Simulation summary

Task: estimate the SG4 result for the (100) facet of tetragonal Ta₂NbMo₅ (I4/mmm) (11.2 Å film).
Answer: density of states within about 0.2 eV of the Fermi level 0.746 states/eV per atom